DFT results

Compound & Space group & System & Theory & Remark & Result \\
\hline
NaLi2Sb & #225 & neutral V_Sb defect, 32-atom host supercell & MS0 & doubtful: the cell isn't fully relaxed & net spin magnetic moment per cell 0.854 Bohr magnetons; maximum local spin moment 0.013 Bohr magnetons \\
Cs2AgNbSe4 & C2/c & Sb substituting for Se, 1 in 16 & SCAN+rVV10 & - & net spin magnetic moment per cell 1.003 Bohr magnetons; maximum local spin moment 0.262 Bohr magnetons \\
SnGe5Si8 & #8 & neutral V_Ge defect (next to 1 Ge, 1 Si and 2 Sn), 42-atom host supercell & r2SCAN meta-GGA & doubtful: the moment doesn't fit the electron count, so bands are partly filled on this k-mesh & net spin magnetic moment per cell 0.667 Bohr magnetons; maximum local spin moment 0.257 Bohr magnetons \\
zinc-blende InSb & F-43m & neutral Sb vacancy, 32-atom cell & B3LYP & doubtful & net spin magnetic moment per cell 1 Bohr magnetons \\
ordered In0.125Al0.875P0.625As0.375 & #8 & neutral V_As defect (site 2 of 3), 32-atom host supercell & optPBE-vdW & doubtful: the moment doesn't fit the electron count, so bands are partly filled on this k-mesh & net spin magnetic moment per cell 0.889 Bohr magnetons; maximum local spin moment 0.058 Bohr magnetons \\
TaCl3Br & #71 & neutral Br_i defect, 30-atom host supercell & EV93 & - & net spin magnetic moment per cell 0.999 Bohr magnetons; maximum local spin moment 0.380 Bohr magnetons \\
Ga4Al4NP7 & P1 & Pb substituting for Ga (site 3 of 4), 1 in 8 & r2SCAN meta-GGA & doubtful: the moment doesn't fit the electron count, so bands are partly filled on this k-mesh & net spin magnetic moment per cell 0.778 Bohr magnetons; maximum local spin moment 0.176 Bohr magnetons \\
LaNiO2 & P4/mmm & Ba substituting for La, 1 in 8 & HSE06 hybrid DFT & doubtful & net spin magnetic moment per cell 6.923 Bohr magnetons; maximum local spin moment 0.902 Bohr magnetons \\
Sr3PbTe4 & #47 & neutral V_Pb defect, 32-atom host supercell & r2SCAN+rVV10 & doubtful & net spin magnetic moment per cell 0.358 Bohr magnetons; maximum local spin moment 0.227 Bohr magnetons \\
AgAlTe2 & #122 & Ni_Ag defect, 1 out of 8 & DFT (PBEsol) & - & net spin magnetic moment per cell 1 Bohr magnetons; maximum local spin moment 0.626 Bohr magnetons \\
Mo4Se3Te5 & Pm & Al substituting for Mo (site 4 of 4), 25% Al & r2SCAN+rVV10 & doubtful: the moment doesn't fit the electron count, so bands are partly filled on this k-mesh & net spin magnetic moment per cell 1.419 Bohr magnetons; maximum local spin moment 1.102 Bohr magnetons \\
t-Se & - & Mn_Se defect, 5.56% Mn-doped & GAM & doubtful: the moment doesn't fit the electron count, so bands are partly filled on this k-mesh & net spin magnetic moment per cell 3.107 Bohr magnetons; maximum local spin moment 3.738 Bohr magnetons \\
TiSi7C8 & #8 & P_C defect (site 6 of 8), 1 out of 16 & vdW-DF-C09 & doubtful: the moment doesn't fit the electron count, so bands are partly filled on this k-mesh & net spin magnetic moment per cell 0.846 Bohr magnetons; maximum local spin moment 0.348 Bohr magnetons \\
InGa5P6 & #25 & neutral P_Ga defect (site 3 of 3), 24-atom host supercell & DFT-LDA & - & net spin magnetic moment per cell 0.000 Bohr magnetons; maximum local spin moment 0.000 Bohr magnetons \\
thortveitite (Sc2Si2O7) & C2/m & Cu substituting for Si, 25% Cu & DFT-LDA & doubtful: the moment doesn't fit the electron count, so bands are partly filled on this k-mesh & net spin magnetic moment per cell 2.858 Bohr magnetons; maximum local spin moment 0.991 Bohr magnetons \\
LiH2AsOF6 & #74 & neutral V_H defect, 44-atom host supercell & DFT (PBEsol) & - & net spin magnetic moment per cell 1 Bohr magnetons \\